DFT results

When tetragonal Mo2B (I4/mcm) (+1% uniaxial strain along [001]) is calculated with PET-OMAD-S (machine-learned potential), the energy difference ΔE with respect to the unstrained lattice is 1.076 meV per atom and the tension-positive uniaxial stress is 2.883 GPa.
We ran DFT-PBEsol on monoclinic In2SrBa2As4 (C2/m) (+2.4% (001) biaxial strain, out-of-plane dimension fixed) and found that its energy difference ΔE with respect to the unstrained lattice is 9.472 meV per atom and its average in-plane stress (tensile positive) is 2.107 GPa.
When chalcopyrite CdSnAs2 (I-42d) (+1.5% biaxial strain in the (001) plane) is calculated with mBEEF, the energy difference ΔE with respect to the unstrained lattice is 2.398 meV per atom and the average in-plane stress (tensile positive) is 0.994 GPa.
When tetragonal SiGe7 (P-4m2) (+1.5% [001] uniaxial strain) is calculated with DFT-PBEsol, the energy difference ΔE with respect to the unstrained lattice is 1.512 meV per atom and the tension-positive uniaxial stress is 1.458 GPa.